Computed values

Rh(acac)3/CH3CH2OH thermal ALD process for Rh on Rh(111), doses: 10 Pa for 2 s then 100 Pa for 10 s, with 5 s purges, acac: acetylacetonate
functional: a mean-field microkinetic model on RPBE//rev-vdW-DF2 (worse than guessing on published processes)
remark: this model missed its lab check; the model has no sink for the precursor's carbon, so any that stays limits growth; no growth of Rh; that may be false, as this functional puts deposition too far uphill
net Rh growth per cycle (100 °C): 0.00 atoms/nm²
net Rh growth per cycle (200 °C): 0.00 atoms/nm²
net Rh growth per cycle (300 °C): 0.00 atoms/nm²
net Rh growth per cycle (400 °C): 0.00 atoms/nm²